DFT results

initially clean asymmetric-dimer Si(100)-p(2×2) with HCl added to a coverage of 5.1 × 10¹⁴ cm⁻², recoil ejection of Cl from the surface, topmost Cl, bonded to 1 surface Si atom, initial velocity along the outward normal, 1.18 nm² supercell, T = 0 K by DFT-r2SCAN (remark: Bader's method divides the host's own bonds unreliably) => average Bader charge on the bonded Si neighbours prior to recoil 1.36 e